{"compound": "Mo2Re2S5TeSe2", "space_group": "Pm", "system": "+1.5% uniaxial strain along [100]", "method": "HSE06+D3(BJ)", "DOS near EF (about ±0.4 eV) [states/eV per atom]": 0.308, "strain energy per atom [meV atom⁻¹]": 1.854, "σ (uniaxial, tension positive) [GPa]": 2.204}